Simulation summary

Formula, System, Functional, Remark, "Eb(F) referenced to F interstitial 7.0 Å inside a-InGaZnO4, bound > 0, EF = midgap of a-InGaZnO4 [eV]", "EB, positive when bound, relative to interstitial F 7.0 Å deep in amorphous InGaZnO4, EF = E_CBM of amorphous InGaZnO4 [eV]"
(Al_Ga + F) near the a-SiO2/a-InGaZnO4 interface (model 2), 6.4 Å into the amorphous InGaZnO4 from interface 1, r²SCAN, one site in one model; the passivant doesn't stay bonded at the defect; not checked against measurements, 0.06, 0.06